Calculated properties

* diamond cubic Si (Fd-3m), Nb on Si's site, charge -1, spin 1, about Td symmetry, nucleus: Nb with 4 Si at 2.50 Å, part of the defect and with the most spin: PBEsol on HSE06 geometries (remark: transition-metal guests' couplings missed their lab check; much of the isotropic part may be the PAW potential's error; the PAW potential put a test molecule's isotropic part far off; the orbital term is left out, and may be large) ⁹³Nb isotropic hyperfine coupling constant 15.3 MHz